compound & system & functional & remark & segregation energy from its most stable site in bulk Rh (negative if bound) (most stable site) [eV] \\
\hline
Cu at the Σ11 (113)[1-10] symmetric tilt grain boundary in fcc Rh & 1.19 solute atoms per nm² & r²SCAN & this method missed its lab check & -0.13 \\